Computed values

monoclinic La2Ni2Zn (space group #12)
functional: GGA-PBEsol
calculated bandgap: 0.00 eV

tetragonal Nb2Zn (space group #139)
functional: PET-OMat-S (machine-learned potential)
elastic modulus C44: 64.11 GPa
Poisson's ratio (Voigt–Reuss–Hill average): 0.332
longitudinal wave velocity of the polycrystalline aggregate: 5.182 km s⁻¹
transverse sound velocity v_t of the polycrystalline aggregate: 2.596 km s⁻¹
Debye temperature Θ_D from the average sound velocity: 336.1 K

rhombohedral B4N2PAs (space group #160)
functional: r²SCAN
remark: without LO-TO splitting
maximum zone-center phonon frequency (no LO-TO splitting): 1085 cm-1

orthorhombic Fr2Cs6Te3Se (space group #42)
functional: SCAN
remark: doubtful: it includes the strain energy of another functional's geometry
heat of formation: -1.19 eV per atom

CsCl-type RhIn (space group Pm-3m)
functional: LDA
remark: without LO-TO splitting
maximum zone-center phonon frequency (no LO-TO splitting): 181 cm-1

tetragonal Ca3BeN2O (space group #123)
functional: PBE0+SOC
calculated smallest direct gap: 3.049 eV

orthorhombic Sr4SSe3 (space group #65), on the lattice of Ba4SSe3
functional: WC
calculated bandgap: 2.14 eV

monoclinic Rb2SrCd2S4 (space group #12), +2% biaxial strain in the (001) plane
functional: r²SCAN
E(ε) − E(0): 4.597 meV atom⁻¹
average in-plane stress (tensile positive): 1.233 GPa

orthorhombic MgZnTe2 (space group #26), -2.4% biaxial strain in the (100) plane
functional: vdW-DF-C09
cell volume per atom: 30.7 A^3/atom

Sb2GeO5 (space group Cmc21)
functional: SG4
harmonic average of the effective mass of holes over crystal directions: 2.370 m0

Bi4As2Se3 (space group P-3m1)
functional: LDA
cell volume per atom: 26.6 A^3/atom

rhombohedral Zr2CO (space group #160)
functional: GGA-PBEsol
elastic modulus C13: 113.5 GPa
elastic modulus C33: 433.9 GPa
elastic modulus C44: 84.94 GPa
Drude ħω_p (rms average over x, y and z): 2.617 eV
ω_p (basal plane): 2.857 eV
c-axis Drude plasma frequency: 2.052 eV